According to HSE06, Ta4Cr3 [P6/mmm] (+3.6% uniaxial strain along [0001]) (remark: without LO-TO splitting) has a highest phonon wavenumber at q = 0 (without LO–TO splitting) of 322 1/cm.